r2SCAN meta-GGA run on MgCN2 (R-3m), -1.5% biaxial strain in the (11-20) plane finished: average volume per atom = 10.7 Å^3/atom